Simulation summary

When Sr2CuTeO6 (I4/mmm) (on the lattice of Ba2CuTeO6) is calculated with GGA-PBEsol (remark: doubtful), the DOS spin polarization near E<sub>F</sub> is -30.95 %.